Computed values

Compound  Space group  Case  Functional  Share of the lattice thermal conductivity that is tunnelling between modes at 300 K by the Boltzmann equation in a learned potential [%]  Share of the heat-carrying phonons' scattering that is by four-phonon collisions at 300 K by the Boltzmann equation in a learned potential [%]  Free path beyond which half of the heat is carried at 300 K by the Boltzmann equation in a learned potential [nm]
BaLuCuS3  Cmcm  temperature: 300  Boltzmann equation in PET-MAD, on a structure that the potential relaxed and DFT didn't  4  11  23.0
KZnAs  P6$_{3}$/mmc  temperature: 300  Boltzmann equation in PET-MAD, on a structure that the potential relaxed and DFT didn't  2  16  21.0
BaMg$_{2}$As$_{2}$  I4/mmm  temperature: 300  Boltzmann equation in PET-MAD, on a structure that the potential relaxed and DFT didn't  3  13  5.3
KNi$_{2}$AlO$_{6}$  P$\bar{3}$1m  temperature: 300  Boltzmann equation in PET-MAD, on a structure that the potential relaxed and DFT didn't  2  7  20.9